{"formula": "Pb2CaI6", "sg": "P3m1, No. 156", "xc": "PET-OMat-S (machine-learned potential)", "remark": "doubtful: it includes the strain energy of another functional's geometry", "formation energy [eV/atom]": -1.12}
{"formula": "V2TiC3", "sg": "P-3m1, No. 164", "xc": "PBE", "formation energy [eV/atom]": -0.61}
{"formula": "ZrCuGa2", "sg": "P4/nmm, No. 129", "xc": "PBEsol", "formation energy [eV/atom]": -0.40}
{"formula": "Pb2HfTiO6", "sg": "P4mm", "xc": "LDA", "remark": "doubtful", "formation energy [eV/atom]": -2.79}
{"formula": "PdPtGe2", "sg": "P4mm", "case": "started as P4mm", "xc": "AM05", "remark": "doubtful: it includes the strain energy of another functional's geometry", "formation energy [eV/atom]": -0.44}
{"formula": "InGaAsN", "sg": "I2_12_12_1, No. 24", "xc": "PBEsol", "formation energy [eV/atom]": -0.14}
{"formula": "Ti2PtCu", "sg": "P4/mmm, No. 123", "xc": "PBE", "formation energy [eV/atom]": -0.47}
{"formula": "HfOTe", "sg": "P3m1, No. 156", "xc": "rev-vdW-DF2", "formation energy [eV/atom]": -1.96}
{"formula": "Tl3ClBr2", "sg": "P-6m2, No. 187", "xc": "LDA", "formation energy [eV/atom]": -1.02}
{"formula": "Fe3PtNi8", "sg": "Pmmm, No. 47", "xc": "PET-OMat-S (machine-learned potential)", "formation energy [eV/atom]": -0.11}
{"formula": "Ta4N5", "sg": "I4/m, No. 87", "xc": "PET-OMAD-S (machine-learned potential)", "formation energy [eV/atom]": -1.30}
{"formula": "BaAl2ZrO6", "sg": "P4/mmm, No. 123", "xc": "r²SCAN", "formation energy [eV/atom]": -3.16}
{"formula": "HgPtAs2", "sg": "R3m, No. 160", "xc": "PW91", "formation energy [eV/atom]": 0.14}
{"formula": "HgZnO2", "sg": "P3m1, No. 156", "xc": "vdW-DF-cx", "formation energy [eV/atom]": -1.07}
{"formula": "HfTi4N5", "sg": "I4/m", "xc": "PET-OMat-S (machine-learned potential)", "formation energy [eV/atom]": -1.78}
{"formula": "TiTaMo6", "sg": "P4/mmm, No. 123", "xc": "SevenNet-l3i5 (machine-learned potential)", "formation energy [eV/atom]": -0.14}
{"formula": "Sn5Ge3Si4", "sg": "P3m1", "xc": "PET-OMat-S (machine-learned potential)", "formation energy [eV/atom]": 0.13}
{"formula": "ZnB2I8", "sg": "P-3m1", "xc": "SevenNet-l3i5+D3(BJ) (machine-learned potential)", "formation energy [eV/atom]": -0.31}
{"formula": "K3TaNb2O9", "sg": "P4/mmm, No. 123", "xc": "r²SCAN", "remark": "doubtful: it includes the strain energy of another functional's geometry", "formation energy [eV/atom]": -2.86}
{"formula": "Rh2Au2CS", "sg": "P4mm", "xc": "PET-OMat-S (machine-learned potential)", "remark": "doubtful: it includes the strain energy of another functional's geometry", "formation energy [eV/atom]": 0.69}
{"formula": "Zr2VN3", "sg": "C2/m", "xc": "PBEsol", "formation energy [eV/atom]": -1.63}
{"formula": "W3Ni", "sg": "Pm-3m, No. 221", "xc": "PBEsol", "formation energy [eV/atom]": 0.17}
{"formula": "Au5Sb", "sg": "R32, No. 155", "xc": "MACE-MPA-0 (machine-learned potential)", "formation energy [eV/atom]": 0.03}
{"formula": "Ti4AlC2Sb", "sg": "P-6m2, No. 187", "xc": "PBEsol", "formation energy [eV/atom]": -0.75}